Computed values

compound & case & functional & remark & result \\
\hline
α-quartz SiO$_2$ & $\mathrm{Mg_{Si}}$-$\mathrm{K_{i}}$ associate, charge -1, atom: K with 9 O at 2.40 to 3.01 Å, 1 Mg at 2.80 Å and 2 Si at 3.04 to 3.08 Å, part of the defect & HSE06 ΔSCF on r2SCAN geometries & such values missed their lab check, which had only other elements & K 2p BE shift referenced to the K_i defect with charge +1 -2.31 eV \\
otherwise bromine-covered silicon (001)-(2×1) surface & reaction B2H6(g) → BH3* + BH3(g) (dissociative adsorption) at the two atoms of one dimer (bare Si and bare Si), 2.36 nm² cell & HSE06-D3(BJ)//r2SCAN+rVV10 & r2SCAN+rVV10 missed its lab check on barriers; the saddle covers only part of the step & surface reaction barrier from the adsorbed reactant, E$_{act}$ 0.20 eV; saddle-point energy relative to the separated reactants -0.33 eV; maximum uphill energy along the full pathway through desorption, from any state to any later one 0.56 eV \\
clean GaN(000-1)-2×2 with Ga adatoms & reaction GaCl3(g) → GaCl2* + Cl* (dissociative adsorption; GaCl2 goes to the N rest atom and Cl to the Ga adatom) at an adatom and the nearest rest atom (bare Ga and bare N), 1.05 nm² cell & r2SCAN+rVV10 & - & Bader atomic charge Q(N) of the reacting atom in the transition-state structure -1.59 e; Bader atomic charge Q(Cl) of the reacting atom in the transition-state structure -0.61 e \\
V_O-2H complex in a-InGaZnO with In:Ga:Zn = 3:1:1 & mean over sites & HSE06 (relaxed in HSE06) & a learned potential made the glass; not checked against measurements; a larger cell would probably lower r2SCAN's barrier at most sites & minimum activation barrier for one-step recombination of two metal-bound H into H$_2$ at charge 0 1.18 eV \\
gaseous NbMe3 & name: trimethylniobium & r2SCAN-D4//ωB97X-D3(BJ) & not checked against measurements & ionisation energy (vertical) 6.85 eV; AIE 6.28 eV; EA_v 0.43 eV; adiabatic electron affinity (AEA) 0.74 eV; anion vertical electron detachment energy (VEDE) 0.97 eV \\
amorphous phase of In-Ga-Zn-O with 3:1:2 cation stoichiometry & Ga atom (neighbours O at 1.84, 1.85 and 1.89 Å; H at 1.55 Å; nearest metal Ga at 3.00 Å; 1.55 Å from the defect) at an O vacancy holding one H (charge -1; as H on metal; the missing O was bonded to 2 In and 1 Ga; nearest metals Ga at 1.8 Å, In at 2.2 Å, In at 2.4 Å, Ga at 3.4 Å and Zn at 3.5 Å) & r2SCAN ΔSCF & not checked against measurements; a learned potential made the glass; it may ionize in a larger cell; metals trap two of the electrons, and in HSE06 such forms are almost never as stable as charge +1; without the cell's charged background, about 0.2 eV higher per unit of positive charge & Ga 2p core-level binding energy shift relative to the Ga average in the defect-free film -0.06 eV \\
amorphous gallium-zinc oxide (1:2 Ga:Zn) & Zn atom (neighbours O at 1.95, 2.02, 2.03 and 2.06 Å; nearest metal Zn at 3.02 Å; 4.21 Å from the defect) at an O vacancy (charge +1; the missing O was bonded to 1 Ga and 2 Zn; nearest metals Ga at 1.8 Å, Zn at 2.1 Å, Zn at 2.3 Å, Zn at 3.2 Å and Ga at 3.4 Å) & DFT (r2SCAN) & a learned potential made the glass; it may ionize in a larger cell; this form is never the stable one in HSE06 & local s spin magnetization inside the PAW sphere 0.008 electrons; l = 1 projected spin population in the atom's PAW augmentation sphere 0.003 electrons; d-projected spin population within the atomic PAW sphere 0.001 electrons \\
the gas-phase dissociation Nb(NtBu)H2 → NbH2 + NtBu & - & ωB97M-V//ωB97X-D3(BJ) & not checked against measurements; unsure, as CCSD(T) disagrees & 0 K bond dissociation energy 5.52 eV \\
CO adsorbed on hydroxylated rutile SnO2(110), with 4.7 terminal OH and 4.7 bridging OH per nm² & coverage 0.78 per nm², intact & r2SCAN+rVV10 & not checked against measurements; depends on the slab's thickness & adsorption energy, negative when adsorption is favourable -0.21 eV \\
amorphous InGaZnO4 of low density (5.53 g/cm³) & Zn atom (neighbours O at 1.90, 1.99, 2.01 and 2.06 Å; nearest metal Ga at 2.73 Å; 2.07 Å from the defect) at an O vacancy (charge +2; the missing O was bonded to 1 In and 3 Zn; nearest metals Zn at 2.1 Å, In at 2.2 Å, Zn at 2.7 Å, Zn at 2.8 Å and Ga at 3.3 Å) & HSE06 ΔSCF on r2SCAN geometries & not checked against measurements; a learned potential made the glass; without the cell's charged background, about 0.2 eV higher per unit of positive charge & Zn 2p core-level binding energy shift relative to the Zn average in the defect-free film 0.66 eV \\
free sheet of graphene & one impact of a neutral 25 eV Ar atom, incident along the normal, on a line that passes 1.10 Å from C at the top and 1.11 Å from C at the top, slab at 0 K, depths below the host's highest atom, negative above it & r2SCAN molecular dynamics & one trajectory, not a mean & distance of the incident particle from the nearest target atom 72.3 fs into the simulation 3.37 Å; distance of the incident particle from the nearest target atom 95.7 fs into the simulation 3.80 Å \\
amorphous hydrogenated silicon nitride (SiN:H) with 20 atomic percent hydrogen (simulation cell Si$_{44}$N$_{62}$H$_{26}$) & reaction Si-N + NH3 → Si-NH2 + H-N of one molecule with one Si-N bond, at one 1.79 Å bond picked for a low transition state and for a low product, with the attacked Si bonded to 1 H and 3 N, and the leaving N to 1 H and 2 Si at angles of 109° and 136° to the bond & PBE0-D3(BJ) on r2SCAN+rVV10 geometries & the glass is a bond-switching model & calculated Γ-point band gap of the cell before the molecule is introduced 6.19 eV; calculated Γ-point band gap of the supercell in the pre-reaction complex 6.08 eV; calculated gamma-point energy gap of the simulation cell at the TS geometry 6.07 eV; calculated E$_g$(Γ) of the product cell 5.98 eV \\